{"compound": "CH3O(ads) → HCHO(ads) + H(ads) on the Mo(321) surface", "method": "harmonic transition-state theory on rev-vdW-DF2", "remark": "this method missed its lab check on barriers", "log10(kf/s⁻¹) at 200 °C": 6.2, "log10(kf/s⁻¹) at 300 °C": 7.3, "log10(kf/s⁻¹) at 400 °C": 8.1, "log10 of the backward rate constant in site⁻¹ s⁻¹ at 300 °C and unit coverages": 5.6}
{"compound": "the reaction CHOH* → COH* + H* on Si-terminated Mo3Si(110)", "method": "harmonic transition-state theory on rev-vdW-DF2", "remark": "this method missed its lab check on barriers", "log10(kf/s⁻¹) at 200 °C": 6.7, "log10(kf/s⁻¹) at 300 °C": 7.9, "log10(kf/s⁻¹) at 400 °C": 8.9, "log10 of the backward rate constant in site⁻¹ s⁻¹ at 300 °C and unit coverages": 10.4}